DFT results

- Gd2Mo4O15 [P-1], (1-10) surface: r2SCAN meta-GGA surface energy γ 0.41 J/m^2
- CdSiBi2 [I-42d], (103) surface: r2SCAN+rVV10 surface energy γ 0.51 J/m^2
- Be2SnSiAs4 [I-4, No. 82], (2 1 1) slab: r2SCAN meta-GGA (remark: may be polar) surface energy γ 0.99 J/m^2
- Fe13Zn3 [Pm-3m, No. 221], (3 1 0) slab: r2SCAN meta-GGA surface energy γ 2.24 J/m^2
- cubic Laves phase TiCr2, (1 1 0) slab, NSP calculation: r2SCAN meta-GGA surface energy γ 3.29 J/m^2
- CaCdO2 [P4/mmm, No. 123], (1 1 0) slab: r2SCAN meta-GGA surface energy γ 0.76 J/m^2
- GeS2 [Fdd2], (111) surface: r2SCAN meta-GGA surface energy γ 0.19 J/m^2
- BaCu4As3 [P4/mmm, No. 123], (1 0 3) slab: r2SCAN meta-GGA surface energy γ 0.61 J/m^2
- GaSnBi [I4mm, No. 107], (1 0 2) slab: r2SCAN+rVV10 surface energy γ 0.47 J/m^2
- Mg2SnO4 [Cmc21, No. 36], (1 3 1) slab: r2SCAN meta-GGA surface energy γ 1.32 J/m^2
- CaZn2Te3 [Cc, No. 9], (2 2 -1) slab: r2SCAN+rVV10 surface energy γ 0.43 J/m^2
- Y2BC2 [I4/mmm, No. 139], (1 0 5) slab: DFT (PBEsol) surface energy γ 1.84 J/m^2
- Hg8Pb3 [P-1, No. 2], (0 1 1) slab: r2SCAN meta-GGA surface energy γ 0.27 J/m^2
- La2InN [Cmcm, No. 63], (1 5 1) slab: r2SCAN meta-GGA surface energy γ 0.84 J/m^2
- rock-salt ScN [Fm-3m], (100) surface: r2SCAN+rVV10 surface energy γ 1.59 J/m^2
- Hf5BSb3 [P63/mcm, No. 193], (10-10) slab: r2SCAN meta-GGA surface energy γ 1.14 J/m^2
- Li3Ni2Al3 [P-62m, No. 189], (11-20) slab: r2SCAN meta-GGA surface energy γ 1.30 J/m^2
- AgGaTeS [Cc], (010) surface: r2SCAN+rVV10 surface energy γ 0.44 J/m^2
- N2S3O [Cc], (021) surface: r2SCAN+rVV10 surface energy γ 0.19 J/m^2
- PaPt3 [P63/mmc, No. 194], (10-12) slab: r2SCAN meta-GGA surface energy γ 1.69 J/m^2
- Be2SnSiSb4 [I-4, No. 82], (1 1 2) slab: r2SCAN meta-GGA (remark: may be polar) surface energy γ 0.73 J/m^2
- Ga2TeS2 [Cc, No. 9], (0 1 0) slab: r2SCAN+rVV10 surface energy γ 0.47 J/m^2
- TiVFe6 [P4/mmm, No. 123], (1 0 2) slab: r2SCAN meta-GGA surface energy γ 2.63 J/m^2
- KLa2NbO6 [P21/c], (112) surface: r2SCAN meta-GGA surface energy γ 0.79 J/m^2
- AgAsS [Pnma], (100) surface: r2SCAN+rVV10 surface energy γ 0.43 J/m^2
- Mn2CoGe [Imm2, No. 44], (1 0 0) slab: r2SCAN meta-GGA surface energy γ 1.58 J/m^2
- La2SiP [Cmcm, No. 63], (1 0 1) slab: r2SCAN meta-GGA surface energy γ 0.76 J/m^2
- Fe3Ni [Cmmm, No. 65], (1 1 2) slab: r2SCAN meta-GGA surface energy γ 2.40 J/m^2
- Zr5CuBi3 [P63/mcm, No. 193], (0001) slab: r2SCAN meta-GGA surface energy γ 1.29 J/m^2
- NaIn2Ga [P4/mmm], (001) surface: r2SCAN+rVV10 surface energy γ 0.52 J/m^2
- SrZnOSe [P63mc], (10-10) surface: r2SCAN+rVV10 surface energy γ 0.66 J/m^2
- Sr6Nb7O21 [R-3, No. 148], (10-11) slab: r2SCAN meta-GGA surface energy γ 1.40 J/m^2